Simulation summary

initially bare 4H-SiC(112̄0) after adsorption of 18.6 Cl per nm², removal of one surface atom as CCl4(g), A = 1.07 nm² per surface cell by rev-vdW-DF2//r2SCAN+rVV10 (remark: not checked against measurements; a rebuilt layer, which a real surface needn't reach; an upper bound) => energy required for removal at the least strongly held site found, any ligands being taken from the surface 4.89 eV
rearranged form of α-cristobalite SiO2(101) with NH2, after adsorbing 2.5 HF per nm², removal of one surface atom as H2O(g), 1.63 nm² cell by rev-vdW-DF2//r2SCAN+rVV10 (remark: not checked against measurements; an upper bound; the surface is metastable, as it has a lower form) => energy required for removal at the least strongly held site found, any ligands being taken from the surface 5.11 eV
Ge(111):H with one H on every top-layer Ge atom, plus 1.6 adsorbed H per nm², removal of one surface atom as GeH4(g), A = 1.25 nm² per surface cell by r2SCAN+rVV10 (remark: not checked against measurements; a rebuilt layer, which a real surface needn't reach; an upper bound) => energy required for removal at the least strongly held site found, any ligands being taken from the surface 2.70 eV
ZrN(100), bare before modification, with each of 2.4 N per nm² replaced by 2 O, removal of one surface atom as NO(g), A = 0.84 nm² per surface cell by rev-vdW-DF2//r2SCAN+rVV10 (remark: not checked against measurements; a rebuilt layer, which a real surface needn't reach; an upper bound) => energy required for removal at the least strongly held site found, any ligands being taken from the surface 8.01 eV
InP(110) + 5.4 Br/nm² (adsorbed on the bare surface), removal of one surface atom as PBr3(g), A = 1.47 nm² per surface cell by RPBE//r2SCAN+rVV10 (remark: not checked against measurements; a rebuilt layer, which a real surface needn't reach; an upper bound) => energy required for removal at the least strongly held site found, any ligands being taken from the surface 2.61 eV
NbN(100), bare before modification, with each of 2.6 N per nm² replaced by 3 F, removal of one surface atom as NF3(g), A = 0.78 nm² per surface cell by r2SCAN+rVV10 (remark: not checked against measurements; an upper bound) => energy required for removal at the least strongly held site found, any ligands being taken from the surface 13.46 eV
initially bare hexagonal La2O3(0001), after replacing 5.8 O per nm² by 2 Br each, removal of one surface atom as LaBr3(g), 1.20 nm² cell by HSE06//r2SCAN+rVV10 (remark: not checked against measurements; a rebuilt layer, which a real surface needn't reach; an upper bound) => energy required for removal at the least strongly held site found, any ligands being taken from the surface 4.57 eV
Br-covered Ru(101̄0) at a coverage of 8.7 Br atoms/nm², starting from the clean surface, removal of one surface atom as Ru(g), A = 0.92 nm² per surface cell by rev-vdW-DF2//r2SCAN+rVV10 (remark: not checked against measurements; an upper bound; its electronic state is in doubt; r2SCAN+rVV10's magnetism here may be an artefact) => energy required for removal at the least strongly held site found, any ligands being taken from the surface 7.82 eV
(100) face of cubic TaN carrying 5.2 adsorbed oxygen atoms per nm², with no adsorbates beforehand, removal of one surface atom as TaO2(g), A = 0.77 nm² per surface cell by RPBE//r2SCAN+rVV10 (remark: not checked against measurements; a rebuilt layer, which a real surface needn't reach; an upper bound; r2SCAN+rVV10's magnetism here may be an artefact; the starting surface has a lower form) => energy required for removal at the least strongly held site found, any ligands being taken from the surface 7.24 eV
I/Si(100), coverage 8.5 I nm⁻², adsorbed on the clean p(2×2) buckled-dimer reconstruction, removal of one surface atom as SiI3(g), A = 1.18 nm² per surface cell by r2SCAN+rVV10 (remark: not checked against measurements; a rebuilt layer, which a real surface needn't reach; an upper bound) => energy required for removal at the least strongly held site found, any ligands being taken from the surface 1.50 eV
HBr-treated amorphous InGaZnO₄ (bare before treatment, 7.7 HBr/nm² adsorbed), removal of one surface atom as H2O(g), A = 1.16 nm² per surface cell by rev-vdW-DF2//r2SCAN+rVV10 (remark: not checked against measurements; a rebuilt layer, which a real surface needn't reach; an upper bound; one patch of a glass that a learned potential made) => energy required for removal at the least strongly held site found, any ligands being taken from the surface 0.82 eV
initially bare Au(100), after adsorbing 11.9 Cl per nm², removal of one surface atom as AuCl2(g), 1.34 nm² cell by RPBE//r2SCAN+rVV10 (remark: not checked against measurements; a rebuilt layer, which a real surface needn't reach; an upper bound) => energy required for removal at the least strongly held site found, any ligands being taken from the surface -0.51 eV